First-principles data

Ga2SeS in P-6m2, #187, -2.4% [1-100] uniaxial strain, lateral dimensions fixed by PBE+D3(BJ) => mean nearest-neighbour (NN) spacing 2.399 Å, minimum first-shell distance around Se 2.441 Å, longest Se–neighbour distance in the first coordination sphere 2.450 Å
VTi3B4 in Pm, #6, under biaxial strain of +3% in the (001) plane, other dimensions fixed by GGA-PBE => mean nearest-neighbour (NN) spacing 2.092 Å, minimum first-shell distance around V 2.306 Å, longest V–neighbour distance in the first coordination sphere 2.337 Å
SnGeO2, freestanding sheet by rev-vdW-DF2 => mean nearest-neighbour (NN) spacing 2.014 Å, thickness t measured between outermost atomic centres 8.214 Å, lattice constant a 3.194 Å, cell parameter along the b axis 4.060 Å, avg. NN distance at the O site (3 neighbors) 2.066 Å
TaNb3C4 in C2/m, on the lattice of TaNb3N4 by r²SCAN => mean nearest-neighbour (NN) spacing 2.192 Å, avg. NN distance at the C site (6 neighbors) 2.210 Å
GaPdLiF6 in P-31c, #163, under biaxial strain of +2% in the (0001) plane, other dimensions fixed by r²SCAN => mean nearest-neighbour (NN) spacing 1.958 Å, minimum first-shell distance around Li 2.033 Å, longest Li–neighbour distance in the first coordination sphere 2.033 Å
LiBiCl4, sheet, +0.75% biaxial strain in its plane by GGA-PBE => mean nearest-neighbour (NN) spacing 2.699 Å, thickness t measured between outermost atomic centres 3.108 Å, minimum first-shell distance around Cl 2.645 Å
GaSbTe3, freestanding sheet by GGA-PBEsol => mean nearest-neighbour (NN) spacing 2.845 Å, thickness t measured between outermost atomic centres 7.208 Å, lattice constant a 4.033 Å, cell parameter along the b axis 7.104 Å, avg. NN distance at the Ga site (6 neighbors) 2.877 Å
Ge3Si3N8 in C2, #5, +1% [100] uniaxial strain, lateral dimensions fixed by GGA-PBE => mean nearest-neighbour (NN) spacing 1.778 Å, minimum first-shell distance around Ge 1.851 Å, longest Ge–neighbour distance in the first coordination sphere 1.886 Å
NbTaIn2P4Cl4, freestanding sheet by GGA-PBE => mean nearest-neighbour (NN) spacing 2.490 Å, thickness t measured between outermost atomic centres 3.120 Å, lattice constant a 7.298 Å, cell parameter along the b axis 13.78 Å, mean first-shell distance ⟨R⟩ for the Cl site 2.709 Å
MoW2Si6 in C222, #21, strained +2.25% in shear between [100] and [001] by GGA-PBE => mean nearest-neighbour (NN) spacing 2.561 Å, minimum first-shell distance around Si 2.552 Å, longest Si–neighbour distance in the first coordination sphere 2.709 Å
Mo2STe3 in Imm2, #44, under biaxial strain of +1% in the (010) plane, other dimensions fixed by r2SCAN+rVV10 => mean nearest-neighbour (NN) spacing 2.625 Å, minimum first-shell distance around Te 2.705 Å, longest Te–neighbour distance in the first coordination sphere 2.746 Å
WO3 in Im-3, #204, strained +3.6% in shear between [001] and [110] by GGA-PBE => mean nearest-neighbour (NN) spacing 1.917 Å, minimum first-shell distance around O 1.917 Å, longest O–neighbour distance in the first coordination sphere 1.918 Å
Al2CuAg2 in I4/mmm, #139, at the lattice parameters of Co2CuAl2 by GGA-PBEsol => mean nearest-neighbour (NN) spacing 2.436 Å, avg. NN distance at the Ag site (8 neighbors) 2.586 Å
BiSbSTe2, freestanding sheet, in-plane strain: +1.5%, biaxial by GGA-PBEsol => mean nearest-neighbour (NN) spacing 2.962 Å, thickness t measured between outermost atomic centres 6.789 Å, minimum first-shell distance around S 2.916 Å, longest S–neighbour distance in the first coordination sphere 2.980 Å
LiTlOS in P4/nmm, #129, at the lattice parameters of LaLiOS by PBE+D3(BJ) => mean nearest-neighbour (NN) spacing 2.370 Å, avg. NN distance at the Tl site (4 neighbors) 2.290 Å
ZrCl4 in P2/c, #13 by PBE+D3(BJ) (remark: doubtful) => mean nearest-neighbour (NN) spacing 2.395 Å
SnPtSe4 in P-3m1, on the lattice of VPtSe4 by PBE+D3(BJ) => mean nearest-neighbour (NN) spacing 2.575 Å, avg. NN distance at the Sn site (6 neighbors) 2.665 Å
PbTl4Te3 in I4/mcm, #140, under biaxial strain of +2.25% in the (001) plane, other dimensions fixed by r²SCAN => mean nearest-neighbour (NN) spacing 3.236 Å, minimum first-shell distance around Tl 3.205 Å, longest Tl–neighbour distance in the first coordination sphere 3.787 Å
VTiTa2C4 in P2/m, #10, under biaxial strain of +3% in the (001) plane, other dimensions fixed by GGA-PBEsol => mean nearest-neighbour (NN) spacing 2.195 Å, minimum first-shell distance around C 2.182 Å, longest C–neighbour distance in the first coordination sphere 2.238 Å
TaNbN2 in Pmm2, +3% shear strain between [100] and [001] by GGA-PBEsol => mean nearest-neighbour (NN) spacing 2.184 Å, minimum first-shell distance around N 2.172 Å, longest N–neighbour distance in the first coordination sphere 2.266 Å
Zn4CdO5 in R3m, #160, at the lattice parameters of MgZn4O5 by GGA-PBEsol => mean nearest-neighbour (NN) spacing 1.945 Å, avg. NN distance at the Cd site (4 neighbors) 2.122 Å
NaCl-type HfC by GGA-PBEsol (remark: doubtful) => mean nearest-neighbour (NN) spacing 2.303 Å
Hg2Pb2SSe3 in Pm, #6, at the lattice parameters of Pb2Cd2SSe3 by GGA-PBE => mean nearest-neighbour (NN) spacing 2.895 Å, avg. NN distance at the Hg site (6 neighbors) 2.888 Å
Pt6Si2Ge in P-6, #174, strained +3.6% in shear between [0001] and [11-20] by GGA-PBEsol => mean nearest-neighbour (NN) spacing 2.455 Å, minimum first-shell distance around Ge 2.421 Å, longest Ge–neighbour distance in the first coordination sphere 2.423 Å